DFT results

Task: estimate the r2SCAN result for monoclinic LiSr₂MnN₄ (P2₁, No. 4).
Answer: net magnetic moment 0.00 μB/atom

Task: estimate the BEEF-vdW result for KAg2F7 (C2).
Answer: net magnetic moment 0.00 μB/atom

Q: What does PBE give for tetragonal Mn₂CoNiSb₂ (P-4m2, No. 115)?
A: The net magnetic moment is 1.17 μB/atom.

Task: estimate the r2SCAN result for tetragonal BaMgSi (I4₁md, No. 109).
Answer: net magnetic moment 0.00 μB/atom

Task: estimate the r²SCAN+rVV10 result for TlAlSiTe4 (I222).
Answer: net magnetic moment 0.00 μB/atom

Task: estimate the r²SCAN+rVV10 result for orthorhombic Gd₄BiO₄Cl (Cmmm, No. 65).
Answer: net magnetic moment 0.00 μB/atom

Q: What does r2SCAN give for monoclinic CaMn₂Ga₂ (C2/m, No. 12)?
A: The net magnetic moment is 0.00 μB/atom.

Task: estimate the r2SCAN result for orthorhombic Mn₃CoRh₂As₃ (Amm2, No. 38).
Answer: net magnetic moment 1.16 μB/atom